formula, symmetry, system, method, result
BaSb, P-6m2, -, PBE0, calculated energy band gap 1.28 eV
Au6In2Sb, C2/m, -, HSE06, calculated energy band gap 0.00 eV
WMo2ReS8, -, sheet, r²SCAN, lattice parameter along the a axis 3.242 Å; unit-cell parameter b 11.04 Å; mean distance to the closest neighbouring atom 2.395 Å; geometric thickness (center to center of the outermost atoms) 3.089 Å; shortest S–X distance (X in the first shell) 2.379 Å; longest S bond length in the first coordination shell 2.415 Å
Y2ScInN, P4/mmm, -, r²SCAN, lattice parameter along the a axis 4.799 Å; lattice constant c 4.517 Å; crystal density 5.614 g/cm³; mean distance to the closest neighbouring atom 2.522 Å